Calculated properties

DFT-LDA gives Y-doped m-ZrO2 (P21/c, 12.5% cation substitution, charge-compensating vacancies at 3.12% of O sites, dopants sequentially filling neighboring cation planes normal to the polar-phase b axis) (variable-cell relaxation to zero stress, Zr28Y4O62 supercell) (remark: not checked against measurements) a theoretical bandgap (counting any defect levels) of 3.5 eV.

HSE06 on r²SCAN+rVV10 geometries predicts that polar orthorhombic (Pca21) Hf0.5Zr0.5O2 with Mg on 6.25% of the cation sites and compensating vacancies on 3.12% of the O sites (stress-free, one quasi-random Hf15Zr15Mg2O62 cell, lowest unconstrained path found for polarization reversal in 32 formula units) has a theoretical bandgap (at the transition state) of 5.6 eV.

LAK + Boltzmann transport with a constant relaxation time predicts that Zr5Te4 (I4/m, No. 87) (cell and coordinates from the r²SCAN meta-GGA) (remark: the same calculation in r2SCAN missed its lab check on Hall coefficients for a constant mean free path; a component's sign depends on the scattering that is assumed) has an ordinary R_H (B ∥ a, B → 0, 295 K) of 1.54 ×10⁻¹⁰ m³/C, an initial slope dρ_H/dB of the ordinary Hall resistivity at 295 K for B ∥ c (negative if electron-like) of 9.28 ×10⁻¹⁰ m³/C and an ordinary R_H at 295 K (low-field limit, directional average, negative if electron-like) of 4.12 ×10⁻¹⁰ m³/C.

rev-vdW-DF2//r²SCAN+rVV10 predicts that C2H6 on the clean bixbyite In2O3(111) surface (0.56 intact molecules per nm²) has an E_ads (negative for stable adsorption) of -0.30 eV.

r²SCAN+rVV10 gives the reaction Si-O + NH3 → Si-NH2 + H-O of one molecule with one Si-O bond in non-crystalline MgSiO3 (single representative site, bond length 1.62 Å, nearest neighbors 4 O for the attacked Si and 1 Si and 3 Mg for the leaving O, whose other bonds lie at 80°, 128° and 139° to the breaking bond) (remark: barely checked against measurements; a learned potential made the glass; other bonds change too; probably about 0.2 eV too low, to judge by coupled cluster on molecules; the search is unsure in glasses with a metal; the highest of 3 saddles; counted from a lower form of the glass) a transition state energy E_TS (referenced to the free gas and pristine glass) of 2.55 eV.

LAK on r²SCAN geometries gives a Ga atom (neighbours O at 1.89, 1.91, 2.00 and 2.03 Å; H at 1.73 Å; nearest metal In at 3.08 Å; 1.73 Å from the defect) at an O vacancy holding two H (charge +2; as one H on metal and a hydroxyl; the missing O was bonded to 3 In and 1 Ga; nearest metals Ga at 1.8 Å, In at 2.3 Å, In at 2.3 Å, In at 2.3 Å and In at 3.5 Å) in amorphous In-Ga-Zn-O (In:Ga:Zn = 5:1:3) (remark: such values missed their lab check; a learned potential made the glass) a nuclear quadrupole coupling constant C_Q of ⁷¹Ga of -24.9 MHz and an asymmetry parameter η of the electric field gradient tensor of 0.76.

scalar-relativistic r²SCAN gives an isolated pair of neutral Se and Ru atoms (lowest electronic state found) an E(next) − E(lowest) for the electron configurations found at R = 1.6 Å of 0.20 eV, an E(next) − E(lowest) for the electron configurations found at R = 1.8 Å of 0.31 eV and an E(next) − E(lowest) for the electron configurations found at R = 2 Å of 0.64 eV.

harmonic transition-state theory on RPBE//rev-vdW-DF2 gives CH3N(CH3)CH2C(ads) → CH3N(CH3)CHC(ads) + H(ads) on NiAl(110) with mixed Al/Ni termination a log10 k_fwd (s⁻¹) at 200 °C of 4.2, a log10 k_fwd (s⁻¹) at 300 °C of 5.8, a log10 k_fwd (s⁻¹) at 400 °C of 6.9 and a lg(k_rev/s⁻¹) at 300 °C, site-normalised, unit coverages of 6.2.

transition-state theory on HSE06-D3(BJ)//r²SCAN+rVV10 with a CCSD(T) cluster correction gives the etch step (*O)3SiF + HF(g) + HF(g) → (*O)2SiF2 + *OH + HF(g) (HF breaking the Si-O back bond, with a second HF as the proton's relay) on α-cristobalite SiO2(101) with a surface F concentration of 4.9 × 10¹⁴ atoms/cm² (A_cell = 1.63 nm²) (remark: r2SCAN+rVV10 missed its lab check on barriers) a log base 10 of the per-second reaction rate constant of the adsorbed species at 25 °C of -7.6, a log base 10 of the per-second reaction rate constant of the adsorbed species at 250 °C of 0.3 and a log base 10 of the per-second reaction rate constant of the adsorbed species at 600 °C of 4.4.

HSE06-D3(BJ)//r²SCAN+rVV10 gives the etch step (*Si)2(*SiCl)SiCl + HCl(g) → (*Si)(*SiCl)SiCl2 + *SiH (HCl breaking the Si-Si back bond; biaxially strained by -2%) on (2×1)-reconstructed Si(100) surface with each dimer atom capped by a single Cl (A_cell = 1.14 nm²) (remark: its k-points omit Γ, so the gap may be too wide) a theoretical energy gap E_g of the thin slab with its surface states prior to the reaction of 1.89 eV, an energy of the highest occupied state of the initial slab, referenced to vacuum of -6.31 eV, an E_LUMO − E_vac of the slab before reaction of -4.42 eV, a theoretical electronic gap of the thin slab model at the TS geometry, counting surface states of 1.87 eV and a theoretical post-reaction thin-slab bandgap (products adsorbed, surface states included) of 1.92 eV.

r²SCAN on HSE06 geometries gives interstitial O in monoclinic HfO2 (P21/c) (charge -1, spin 1/2, about C1 symmetry, nucleus: O with 2 O at 2.03 to 2.30 Å and 3 Hf at 2.10 to 2.35 Å, part of the defect and with the most spin) (remark: this charge is never the stable one) an eQV_zz/h at the ¹⁷O nucleus of -8.24 MHz and a spin-up minus spin-down electron count in the atom's Voronoi cell of 0.575 electrons.

r2SCAN meta-GGA gives an O atom (bonded to 1 Ga and 3 Zn; 3.96 Å from the defect) at an O vacancy holding two H (charge +2; as one H on metal and a hydroxyl; the missing O was bonded to 1 In, 1 Ga and 1 Zn; nearest metals Ga at 2.1 Å, Zn at 2.5 Å, In at 2.7 Å, Zn at 3.3 Å and Ga at 3.5 Å) in amorphous In-Ga-Zn-O (In:Ga:Zn = 1:3:6) (remark: not checked against measurements; a learned potential made the glass; without the cell's charged background, about 0.2 eV higher per unit of positive charge; with the core hole its sign may differ) an initial-state ΔBE(O 1s) vs. the O mean in the defect-free film of 0.60 eV and an initial-state oxygen 1s core-electron binding energy minus that of the same atom without the defect of 0.23 eV.

r²SCAN+rVV10 predicts that Al_3 on single-layer MoS2 (lowest-energy structure found, unreacted with the surface) (remark: this method missed its lab check) has a binding energy per atom relative to isolated adatoms (positive = bound) of 0.41 eV, a reaction energy for cluster(N) → cluster(N−1) + isolated adatom, all adsorbed of 0.86 eV, a formation energy per atom relative to the bulk metal of 1.80 eV and a binding energy per atom relative to free atoms (positive = bound) of 1.94 eV.

DFT (PBEsol) predicts that a nickel substitutional on magnesium (Ni_Mg) in periclase (MgO) (charge state +2) has a radial distance R of the 6 nearest O atoms from Ni of 1.94 Å and a Ni–O bond-stretching force constant (6 nearest O neighbours) of 5.4 eV/Å².

RPBE//rev-vdW-DF2 predicts that the dissociation of Al(CH3CH(CH2)CH3)2(Cp)* into Al(CH3CH(CH2)CH3)(Cp)* and CH3CH(CH2)CH3* on Al/Ir-terminated IrAl(110) has an intrinsic activation energy of the surface step, from the adsorbed reactant of 0.32 eV and a TS energy vs. gas-phase reactant of -0.44 eV.

r2SCAN meta-GGA gives an H atom (of a hydroxyl; nearest O at 0.970 and 2.15 Å; its O has Zn at 2.13 Å (which has 5 O), In at 2.21 Å (5 O), In at 2.49 Å (6 O)) at interstitial H (charge +1; as a hydroxyl; nearest metals Zn at 2.4 Å, Zn at 2.5 Å, In at 2.6 Å, In at 2.8 Å and Ga at 3.3 Å) in a-InGaZnO4 cooled at a rate of 3 × 10¹² K/s (remark: such values missed their lab check, which had only other elements; a learned potential made the glass) a C_Q (e²qQ/h) of ²H of 0.291 MHz and an asymmetry parameter η of the electric field gradient tensor of 0.02.

r²SCAN + spin-orbit coupling + Boltzmann transport with a constant mean free path gives SnPtSr (Pnma, No. 62) (r2SCAN cell and atomic positions, with c > a > b) (remark: not checked against measurements) a transverse ordinary magnetoresistance Δρ/ρ_0 (three-axis mean, B × mean free path = 100 T·nm) of 2.1 %, a transverse ordinary magnetoresistance Δρ/ρ_0 (three-axis mean, B × mean free path = 1000 T·nm) of 50 %, a longitudinal orbital MR ratio [ρ(B) − ρ(0)]/ρ(0) at Bℓ = 100 T nm, three-axis mean of 0.75 % and a longitudinal orbital MR ratio [ρ(B) − ρ(0)]/ρ(0) at Bℓ = 1000 T nm, three-axis mean of 17 %.

transition-state theory with Eckart tunneling on ωB97M-V//ωB97X-D3(BJ) gives the bimolecular oxidative-addition reaction between Co(CO)2(NO)(g) and H2O(g) producing CoH(OH)(CO)2(NO)(g) (remark: this method missed its lab check on rates; spin-contaminated; may be far slower at low pressure) a log10 of the reaction efficiency k/k_coll at 100 °C in the high-pressure limit of -24.2, a log10 of the reaction efficiency k/k_coll at 200 °C in the high-pressure limit of -20.0, a log10 of the reaction efficiency k/k_coll at 300 °C in the high-pressure limit of -17.2 and a log10 of the reaction efficiency k/k_coll at 400 °C in the high-pressure limit of -15.2.

RPBE//rev-vdW-DF2 gives an adlayer of RuCp on Ru/Si-terminated CsCl-type RuSi(110) (0.97 nm² cell) (remark: not checked against measurements) a ΔE_f per adsorbate at 1.0 nm^-2 vs. Ru(s), CH4(g), H2(g), mean of 6.50 eV, a ΔE_f per adsorbate at 3.1 nm^-2 vs. Ru(s), CH4(g), H2(g), mean of 6.86 eV and a ΔE_f per adsorbate at 4.1 nm^-2 vs. Ru(s), CH4(g), H2(g), mean of 7.33 eV.

CCSD(T)//ωB97X-D3(BJ) predicts that MoO2HCl → MoO2Cl + H (gas phase) (remark: not checked against measurements; some of this molecule's thresholds have a large triples correction) has a BDE(0 K) of 2.98 eV.

B3LYP-D4/C-PCM gives the transition state in the aqueous cleavage of the W-O bond of WO2(OH)-OWO2OH (a cluster model of WO3) by water (helped by NH3) (3 further explicit waters, etchant at 1 mol/L, hydrolysis; at this point: W-O breaks) a distance between the central W and the leaving O of 2.794 Å and a magnitude of the imaginary vibrational frequency of 61 cm-1.

DFT (PBEsol) gives wurtzite-type AlN with indium substituted on 25% of the cation sites (σ = 0, Al36In12N48 SQS (one configuration), homogeneous P reversal, wurtzite → h-BN-like → inverted wurtzite) (remark: the same calculation in r2SCAN+rVV10 missed its lab check; real films switch at far lower fields) an intrinsic switching field from the maximum slope of the energy path, forward of 33.5 MV/cm and a backward-switching intrinsic E_c, from the steepest gradient of the energy–polarization path of 33.2 MV/cm.

r²SCAN-D4//ωB97X-D3(BJ) predicts that the gas-phase dissociation CHF2OCH3 → CH3OCHF + F (parent molecule: difluoromethyl methyl ether) (remark: not checked against measurements) has a BDE(0 K) of 5.17 eV.

DFT (PBEsol) predicts that a titanium substitutional on aluminum (Ti_Al) in NbAl3 (I4/mmm, No. 139) (Al on 2b sites, Al3Ti prototype (D0_22)) (remark: not checked against measurements) has a relative formation energy of Ti (most stable site = 0) under extreme Al-rich conditions, at which a native defect forms at no energy cost of 3.17 eV, a relative formation energy of Ti (most stable site = 0) under extreme Nb-rich conditions, at which a native defect forms at no energy cost of 0.00 eV and a formation energy relative to the most stable Ti site, at the midpoint of the chemical potential range of 1.12 eV.

DFT-LDA predicts that LaScO3 perovskite (epitaxial (001) film, -1% in-plane biaxial strain, P21/m symmetry, axes a_pc ≤ b_pc) (remark: the same calculation in PBEsol on the r2SCAN+rVV10 structure missed its lab check) has an ion-clamped dielectric constant in the a direction of 5.16, an ε_∞ along b of 5.01 and an optical-frequency dielectric constant for E ∥ c of 5.16.

B2GP-PLYP-D3(BJ)//ωB97X-D3(BJ) predicts that the gas-phase EI fragmentation pathway AlCl2(NSi2H6) + e⁻ → [AlCl2]⁺ + NSi2H6 + 2e⁻ (remark: not checked against measurements) has a 0 K thermochemical threshold energy of 12.68 eV.

PBE0-D3(BJ)/SMD//B3LYP-D4 predicts that Ge–Si hydrolysis (cluster: Ge(SiH3)F2-SiH3, model for: SiGe, reagent and solvent: water) (direct reaction in pure water with 3 more waters included explicitly, no intermediate adduct) (remark: this method missed its lab check) has a Gibbs energy change ΔG for forming the prereaction complex from the separated reactants at 25 °C of 19.8 kJ mol⁻¹, a Gibbs free energy of the first transition state (Ge–O formation, Ge–Si cleavage and H transfer) relative to the separated reactants at 25 °C of 153.2 kJ mol⁻¹, a Gibbs free energy of the intermediate (bond cleaved, new group on the central atom) relative to the separated reactants at 25 °C of 148.2 kJ mol⁻¹, a relative Gibbs energy of TS2 (2 H transfers, 25 °C, separated reactants = 0) of 150.6 kJ mol⁻¹ and a relative Gibbs energy of the post-reaction complex (25 °C, separated reactants as zero) of 1.4 kJ mol⁻¹.

HSE06 on r²SCAN geometries predicts that a Zn atom (neighbours O at 1.85, 1.88 and 1.93 Å; nearest metal Ga at 2.78 Å; 2.17 Å from the defect) at an O vacancy (charge +1; the missing O was bonded to 1 In and 2 Zn; nearest metals In at 2.0 Å, Zn at 2.1 Å, Zn at 2.2 Å, In at 3.3 Å and Ga at 3.5 Å) in amorphous In-Ga-Zn-O (In:Ga:Zn = 3:1:2) (remark: a learned potential made the glass; this form is never the stable one in HSE06) has a site-projected s spin magnetisation (PAW sphere) of 0.004 electrons, a p-electron spin moment of the atom within its PAW sphere of 0.012 electrons and a d spin density integrated over the atom's PAW sphere of 0.008 electrons.

transition-state theory on PBE0-D3(BJ) predicts that the gas-phase reaction TaEt5 + H2O → TaEt4(OH) + C2H6 (remark: not checked against measurements; the barrier from the reactants' complex may be much higher) has a log10(k′/s⁻¹), with k′ the pseudo-first-order rate constant at 100 Pa co-reactant and 200 °C of 0.3, a log10(k′/s⁻¹), with k′ the pseudo-first-order rate constant at 100 Pa co-reactant and 300 °C of 0.6 and a log10(k′/s⁻¹), with k′ the pseudo-first-order rate constant at 100 Pa co-reactant and 400 °C of 0.9.

CCSD(T)//ωB97X-D3(BJ) predicts that the gas-phase ion-pair formation e⁻ + AlH(vinyl) → AlH⁺ + C2H3⁻ + e⁻ (remark: not checked against measurements) has a 0 K thermochemical threshold energy of 9.92 eV.

rev-vdW-DF2 gives (2,4-dimethylpentadienyl)(ethylcyclopentadienyl)ruthenium adsorbed on bare θ-TaN(0001), ending in Ta (coverage 1.12 per nm², reacted: split into RuC10H15 (on Ta) and C4H5 (on Ta), 4 Ru-C, 1 C-H and 1 C-C bonds opened and 1 Ru-H bond formed) (remark: the same calculation in r2SCAN+rVV10 missed its lab check; the surface is metastable, as it has a lower form; other products may be lower) an energy change on reactive adsorption of the gas-phase molecule (negative if exothermic) of -6.74 eV.

RPBE + defect scattering theory predicts that substitutional O (O_Hf) in the off-centre configuration in HfSi2 (Cmcm, No. 63) (remark: not checked against measurements) has an orientationally averaged specific residual resistivity (dilute limit) of 90.9 μΩ cm per at.%.